First-principles data

compound; space group; case; method; remark; result
NiCo8; #139; neutral cobalt vacancy (next to 10 Co and 2 Ni), 27-site supercell; HSE; doubtful: the cells may be in different spin or electronic states, so their differences needn't come from the stated change; "average DOS within approximately ±0.4 eV of the Fermi level 0.277 states/eV per atom; spin polarization around the Fermi energy -42.85 %; total spin magnetic moment of the cell 47.28 μB; highest spin magnetic moment among all atomic sites 2.135 μB"
Zn2SnSiN4; I-4; Bi substituting for Sn, 1 in 5; LDA; doubtful: it includes the strain energy of another functional's geometry; substitution energy 3.22 eV